Calculations on Mg on Zr's site next to N on O's site in monoclinic ZrO2 (space group P21/c) (charge +2, spin 1/2, on the O site with 3 Zr at a mean 2.09 Å, about C1 symmetry, nucleus: Zr with 7 O at 2.09 to 2.28 Å, 3.31 Å from the atom with the most spin) with DD-PBE0 on HSE06 geometries (remark: the isotropic part is numerically unsure by about 3 MHz; the isotropic part lacks core polarization) yield a ⁹¹Zr isotropic hyperfine coupling constant of -16.7 MHz.